Calculated properties

According to r2SCAN+rVV10, Rb<sub>2</sub>Mg<sub>17</sub>Te<sub>18</sub> (#35) has a Wulff shape elongation of 1.24, a flatness of the equilibrium crystal habit of 1.99, a fractional area of the dominant set of symmetry-equivalent faces on the Wulff polyhedron of 51 % and an area-weighted mean surface energy from the Wulff construction of 0.35 J/m2.
According to DFT (r2SCAN), CsB<sub>4</sub>O<sub>6</sub> (#14) (remark: with most of the surface rearranged) has a Wulff shape elongation of 2.08, a flatness of the equilibrium crystal habit of 1.12, an area-weighted mean surface energy from the Wulff construction of 0.52 J/m2 and an E<sub>f</sub> of a 5 nm nanoparticle of -2.353 eV per atom.
According to r2SCAN+rVV10, Sc31As10S30 (P1) has a Wulff shape elongation of 1.03, a flatness of the equilibrium crystal habit of 1.04, a fractional area of the dominant set of symmetry-equivalent faces on the Wulff polyhedron of 34 %, an area-weighted mean surface energy from the Wulff construction of 0.77 J/m2, an E<sub>f</sub> of a 5 nm nanoparticle of -1.877 eV per atom and a sphericity Ψ of the equilibrium particle shape of 0.83.
At the r2SCAN+rVV10 level, RbY<sub>7</sub>Te<sub>20</sub> (#2) shows a Wulff shape elongation of 1.05, a flatness of the equilibrium crystal habit of 2.36, a fractional area of the dominant set of symmetry-equivalent faces on the Wulff polyhedron of 52 %, an area-weighted mean surface energy from the Wulff construction of 0.36 J/m2, an E<sub>f</sub> of a 5 nm nanoparticle of -1.047 eV per atom and a sphericity Ψ of the equilibrium particle shape of 0.80.